{"formula": "gas-phase reaction Hf(CH3O)(MeCp)2(CH3) + Si(NH2)4 → Hf(NHSi(NH2)3)(CH3O)(MeCp)(CH3) + MeCpH", "case": "second reactant: a molecular model of an amino group; surface modeled: silicon nitride; MeCpH: 1-methylcyclopentadiene", "xc": "transition-state theory with Eckart tunneling on ωB97M-V//ωB97X-D3(BJ)", "remark": "not checked against measurements; another of the model's groups binds in the highest saddle, which may lie too low", "log10 of the ratio of reaction rate to collision rate at 100 °C in the high-pressure limit": -19.1, "log10 of the ratio of reaction rate to collision rate at 200 °C in the high-pressure limit": -16.7, "log10 of the ratio of reaction rate to collision rate at 300 °C in the high-pressure limit": -15.1, "log10 of the ratio of reaction rate to collision rate at 400 °C in the high-pressure limit": -13.9}
{"formula": "bare TiN(100) slab", "case": "reaction Mo(NMe2)4 → C8H23MoN4* + H* (by C-H scission, on the surface's metal atoms; Mo(NMe2)4 = tetrakis(dimethylamido)molybdenum) at a full inhibitor layer of acetic acid (bound by AcOH → C2H3O2* + ½ H2; 5.6 per nm²), 1.78 nm² surface unit cell, gas-phase pressure of 10 Pa", "xc": "transition-state theory on r²SCAN+rVV10", "remark": "not checked against measurements; from a constrained structure, not a true saddle; with estimated vibrations", "log10 of the probability of reaction per gas-surface collision at 250 °C": -38.0}
{"formula": "the gas-phase ligand exchange Ir(acac)(CO)2 + AlH3 → IrH(CO)2 + AlH2(acac)", "case": "acac: acetylacetonate", "xc": "transition-state theory with Eckart tunneling on ωB97M-V//ωB97X-D3(BJ)", "remark": "not checked against measurements; in ωB97M-V at 300 °C it's limited by collisions, so only an upper bound; part of the path wasn't followed, so the barrier may be higher; overstated, as the saddle lies below the reactants", "log10 of the ratio of reaction rate to collision rate at 100 °C in the high-pressure limit": 0.0, "log10 of the ratio of reaction rate to collision rate at 200 °C in the high-pressure limit": 0.0, "log10 of the ratio of reaction rate to collision rate at 300 °C in the high-pressure limit": -0.1, "log10 of the ratio of reaction rate to collision rate at 400 °C in the high-pressure limit": -0.5}
{"formula": "the gas-phase reaction HfI4 + SiF(OSiH3)3 → HfFI3 + SiI(OSiH3)3", "case": "second reactant: a molecular model of a fluoride; surface modeled: silica", "xc": "transition-state theory with Eckart tunneling on ωB97M-V//ωB97X-D3(BJ)", "remark": "not checked against measurements; another of the model's groups binds in the highest saddle, which may lie too low", "log10 of the ratio of reaction rate to collision rate at 100 °C in the high-pressure limit": -13.5, "log10 of the ratio of reaction rate to collision rate at 200 °C in the high-pressure limit": -12.2, "log10 of the ratio of reaction rate to collision rate at 300 °C in the high-pressure limit": -11.2, "log10 of the ratio of reaction rate to collision rate at 400 °C in the high-pressure limit": -10.5}